Simulation summary

ZrZn3 [P6_3/mmc, no. 194], temperature: 1000 | PET-MAD corrected by r2SCAN, by classical dynamics | average coefficient of linear thermal expansion between 300 K and 1000 K from MD simulations using a DFT-corrected machine-learning potential: 16.2 ppm/°C